Computed values

HfSn2Te3S2Se, nanosheet; PBE (remark: doubtful: it includes the strain energy of another functional's geometry); alloy formation energy referenced to the corresponding HfSn2S5Se and HfSn2Te5Se sheets -19.77 meV atom⁻¹